{"compound": "N2OSiTi", "space_group": "No. 9", "method": "PBEsol", "smallest interatomic separation [Å]": 1.647}
{"compound": "tetragonal PbTiO3", "space_group": "P4mm", "system": "neutral Pb vacancy, under +2% of biaxial strain in the (001) plane, 40-atom cell, from the pure elements", "method": "PET-OMat-S (machine-learned potential)", "remark": "doubtful: it relaxed to a cell whose proportions differ from the given one's by over 8%", "E_f [eV]": 4.10}
{"compound": "LiCl", "system": "(10-10) film, about 14 Å thick, with Br for the outermost Cl", "method": "PBEsol", "ionization potential (IP) [eV]": 6.83}
{"compound": "lanthanum manganese silicide (LaMn2Si2)", "space_group": "No. 139", "system": "(101)-oriented surface, 11.3 Å slab", "method": "SevenNet-0 (machine-learned potential)", "E_surf [J/m2]": 1.35}
{"compound": "hexagonal Laves phase Al2Hf(10-10) slab", "system": "9.1 Å slab", "method": "PBE", "average nearest-neighbor distance [Å]": 2.729, "extent of the slab's atomic coordinates along the surface normal [Å]": 8.066, "smallest interatomic separation [Å]": 2.476}
{"compound": "Ti-Ni-Cu compound TiNiCu", "space_group": "No. 107", "system": "(110)-oriented surface, 8.9 Å slab", "method": "PBE", "E_vac − EF [eV]": 4.49}
{"compound": "rock-salt TiN", "space_group": "Fm-3m", "system": "neutral Ti vacancy, 32-atom cell", "method": "PBE", "mean radial shift ⟨Δr⟩ of the defect's first neighbours (negative if inward) [Å]": 0.041, "greatest distance moved by any host atom [Å]": 0.062}
{"compound": "N2OZr2", "space_group": "No. 62", "method": "PET-MAD-S 1.6 (machine-learned potential)", "V/N [Å³/atom]": 11.2}